DFT results

Q: What does PBEsol on HSE06 geometries give for a regular Si-Si bond with added H (charge 0; spin moment 1 μB; 1.8 Å into the Si from the interface; nearest its centre are Si at 0.9 Å, Si at 2.3 Å and H at 2.6 Å) in a stack of SiO2 on Si(001) (model 2) (remark: atoms' shifts narrowly missed their lab check; one small model of the interface; atoms move off their sites; the passivant doesn't stay bonded at the defect; the named bond stays whole, and another breaks)?
A: The initial-state Si 2p binding-energy shift caused by the defect (one atom 0.9 Å from the defect's centre) is -0.91 eV, the initial-state Si 2p binding-energy shift caused by the defect (one atom 2.3 Å from the defect's centre) is -0.17 eV, the initial-state Si 2p binding-energy shift caused by the defect (one atom 2.8 Å from the defect's centre) is 0.05 eV, the initial-state O 1s binding-energy shift caused by the defect (mean over 2 atoms 2.8 Å from the defect's centre) is -0.03 eV, the initial-state Si 2p binding-energy shift caused by the defect (one atom 3.0 Å from the defect's centre) is 0.02 eV and the initial-state O 1s binding-energy shift caused by the defect (one atom 3.3 Å from the defect's centre) is -0.01 eV.

Task: estimate the PBEsol on HSE06 geometries result for a Si dangling bond (backed by three Si) (charge 0; spin moment 1 μB; 0.5 Å into the Si from the Si/SiO2 interface at the channel's lower face; nearest its centre are Si at 0.0 Å, Si at 2.3 Å and Si at 2.3 Å) in a stack of dielectric stack of HfO2 on nitrided SiO2 on the (001) surface of silicon (remark: atoms' shifts narrowly missed their lab check; one small model of the interface).
Answer: initial-state Si 2p binding-energy shift caused by the defect (one atom 3.6 Å from the defect's centre) 0.01 eV, initial-state Si 2p binding-energy shift caused by the defect (mean over 2 atoms 3.7 Å from the defect's centre) 0.02 eV, initial-state Si 2p binding-energy shift caused by the defect (one atom 3.9 Å from the defect's centre) -0.02 eV, initial-state Si 2p binding-energy shift caused by the defect (mean over 2 atoms 4.0 Å from the defect's centre) -0.01 eV and initial-state O 1s binding-energy shift caused by the defect (one atom 4.0 Å from the defect's centre) 0.00 eV